DFT results

RPBE//r2SCAN+rVV10 predicts that the reaction IrCl2(CO)* + CO(g) → IrCl2(CO)2* at the added Ir atom (originally bonded to 3 Ir) on Ir(111) with an adatom (1.59 nm² cell) (remark: not checked against measurements; a state may be metastable) has a reaction energy of the ligand's uptake of -1.06 eV.